DFT results

*Mo(CH<sub>2</sub>CHCH<sub>2</sub>) → *Mo + *CH<sub>2</sub>CHCH<sub>2</sub> on Mo(111)
functional: optB88-vdW//rev-vdW-DF2
remark: this method puts whole depositions too far uphill
reaction energy at infinite separation of the adsorbed species: 0.25 eV